Calculated properties

| Formula | Space group | Functional | Remark | Result |
|---|---|---|---|---|
| monoclinic Ca2ScNbO6 | C2/m | r²SCAN | - | electron band mass 0.90 m0 |
| monoclinic FrRb4F5 | C2/m | r²SCAN | - | formation enthalpy -2.84 eV per atom |
| tetragonal Li2In5 | P4/mbm | r²SCAN | - | 5s orbital population per In atom (occupied states) 1.2; normalized first moment of the occupied In 5s projected density of states about E_F -5.24 eV; 5p orbital population per In atom (occupied states) 2.1; normalized first moment of the occupied In 5p projected density of states about E_F -2.91 eV |
| orthorhombic CsK2PbCl5 | Immm | r2SCAN+rVV10 | - | electron band mass 0.36 m0 |
| FeCm2SbO7 | Imma | r2SCAN+U | - | 3d orbital population per Fe atom (occupied states) 5.6; Fe 3d-band center vs. VBM (occupied states) -6.15 eV; number of electrons in occupied 6d states per curium atom 1.1; centre of the filled Cm 6d band with respect to the valence band maximum -3.82 eV; number of electrons in occupied 5f states per curium atom 7.1; centre of the filled Cm 5f band with respect to the valence band maximum -1.37 eV |
| AgBiIn4Se8 | R3m | r2SCAN+rVV10 | - | lightness in the CIE L*a*b* color space 64; a* 0.00; b* -2; CIELAB chroma C* 2 |
| C14H20N2O | P-1 | r2SCAN+rVV10 | - | mean Bader effective charge Q_B of C 0.18 e; mean Bader effective charge Q_B of H 0.02 e; mean Bader effective charge Q_B of O -1.25 e; mean Bader effective charge Q_B of N -0.80 e |
| Rb2NbSe2S | C2/m | r2SCAN+rVV10 | - | energy above the convex hull 34 meV atom⁻¹; E_coh 4.15 eV per atom; ρ_calc 3.71 g/cm^3 |
| tetragonal Tl2TaSCl5 | I4mm | r2SCAN+rVV10 | - | electron band mass 1.50 m0 |
| Nb5Pt4Zn | P4/mmm | r²SCAN | - | Nb–Zn nearest-neighbor distance 2.80 Å; minimum Nb–Nb interatomic distance 2.81 Å; minimum Pt–Pt interatomic distance 2.81 Å |
| orthorhombic SrLu2O4 | Cmcm | r²SCAN | - | ratio of bulk modulus to shear modulus 1.89; longitudinal elastic wave velocity (v_l) 5.30 km/s; shear wave velocity 2.95 km/s; average sound velocity 3.29 km/s; θ_Debye 406 K; minimal lattice thermal conductivity (k_min) 1.1 W/mK |
| Ta4VMo5 | P4/mmm | r²SCAN | - | formation enthalpy -0.16 eV per atom |
| monoclinic Rb3K2ReO6 | C2/m | r²SCAN | - | Re quadrupolar coupling constant C_Q (absolute value) 23.6 MHz; highest Re NQR frequency 6.96 MHz |
| monoclinic C7H11N3O4 | P21 | r2SCAN+rVV10 | - | average Bader volume of C 7.2 Å^3; average Bader volume of H 6.0 Å^3; average Bader volume of O 15.2 Å^3; average Bader volume of N 15.1 Å^3 |
| rhombohedral Zn2MnAl3S8 | R-3m | r2SCAN with spin–orbit coupling | - | magneto-crystalline anisotropy energy density K_MCA 0.0059 MJ/m³; E_MCA 0.0094 meV per magnetic atom; spin magnetisation 0.18 T |
| tetragonal CoPdAu | P4/nmm | r²SCAN | - | modulus of the Co atomic spin moment with SO coupling 2.15 Bohr magnetons; total spin mag. moment incl. SO coupling 2.15 μB per formula unit |
| CuMg30VO32 | Pmmm | r2SCAN+U | - | V–O nearest-neighbor distance 1.96 Å; Mg–O nearest-neighbor distance 2.01 Å; Cu–O nearest-neighbor distance 2.20 Å |
| rhombohedral Li4Mn3VS8 | R-3m | r²SCAN | - | volume per atom 16.2 Å^3/atom |
| Ag2IrBr6 | P-31m | r2SCAN+rVV10 | - | formation enthalpy -0.37 eV per atom |
| cubic Os3Sn7 | Im-3m | r²SCAN | - | Os–Sn nearest-neighbor distance 2.75 Å |
| monoclinic Sr3MoO6 | C2/m | r2SCAN shifted to the HSE06 gap | - | direct absorption edge (α = 1 μm⁻¹) 3.99 eV; calculated onset energy in excess of the band gap E_g 0.40 eV; direct absorption edge (α = 10 μm⁻¹) 4.18 eV; coefficient of direct absorption for 589 nm light 0.00 per μm; ideal solar cell efficiency for a 0.5 μm thick absorber with direct absorption only 0.0 % |
| hexagonal YbCuBi | P63/mmc | r²SCAN | - | modulus of rigidity 28.9 GPa; modulus of elasticity in tension 73.6 GPa; Poisson coefficient 0.27; ρ_calc 10.4 g/cm^3; K 47.9 GPa; universal anisotropy index A^U 0.56 |
| monoclinic CuMnCl5 | C2/c | r2SCAN+U+rVV10 | - | Cu atomic magnetic moment μ(Cu) -0.58 Bohr magnetons; Mn atomic magnetic moment μ(Mn) 3.82 Bohr magnetons |
| triclinic Ba2InPuO6 | P-1 | r²SCAN | - | modulus of the Pu atomic spin moment with SO coupling 2.55 Bohr magnetons; total spin mag. moment incl. SO coupling 2.83 μB per formula unit |
| triclinic Tb6IrBr10 | P-1 | r2SCAN+rVV10 | 4f levels left out | energy above the convex hull 0.0 meV atom⁻¹; ρ_calc 6.13 g/cm^3; total magnetic moment without the 4f contribution 1 μB per formula unit; formation energy E_f calculated with spin–orbit coupling (SOC) -1.872 eV per atom |
| tetragonal SrPtSn2Ge | I4mm | r²SCAN | - | Pt–Ge nearest-neighbor distance 2.43 Å; Pt–Sn nearest-neighbor distance 2.68 Å; Sr–Ge nearest-neighbor distance 3.46 Å |
| Am(OH)3 | P63/m | r²SCAN | - | hole effective mass along [001] 11 m0 |
| Co3Mn3Nb2O16 | P1 | r2SCAN+U | - | hole effective mass at 16 degrees from the crystallographic a direction 5.5 m0; hole mass 6° off the (010) normal 5.8 m0; m_h at 17° to the (001) plane normal 9.8 m0 |
| Hf2RhAl3 | R-3m | r²SCAN | - | abs. cross section per particle volume (small sphere in water, 400–700 nm) 19 μm²/μm³; abs. cross section per particle volume (small sphere in water, 700–1350 nm) 5.0 μm²/μm³ |
| monoclinic La2Ru2Ga | C2/c | r²SCAN | - | volume per atom 22.1 Å^3/atom |
| Pd4CuAu | P4/mmm | r²SCAN | - | Pd 4d contribution to N(E_F) in states per eV per Pd atom 1.26; Cu 3d contribution to N(E_F) in states per eV per Cu atom 0.65; Au 5d contribution to N(E_F) in states per eV per Au atom 0.22 |
| CaRh4Si2 | P42/mnm | r²SCAN | - | Rh–Si nearest-neighbor distance 2.44 Å; Ca–Si nearest-neighbor distance 2.91 Å |